When the band of the Si-O stretch of OH bonded to Si (mixed with the bend of OH bonded to Si; motion of the slab's own bonds; 10 modes per cell) at the reacting site before the step O-H* + RuCpEt(CO)2 → O-Ru(C5H5)(CO)2* + C2H6 on α-cristobalite SiO2(101) with 4.9 single silanols per nm² (1.6 nm² cell) is calculated with r2SCAN+rVV10, the avg. bond length (stretching bonds) is 1.630 angstrom, the longitudinal Cartesian force constant between the bonded atoms is 26.3 eV/Å² and the relative weight of the specified vibration in the band is 56 %.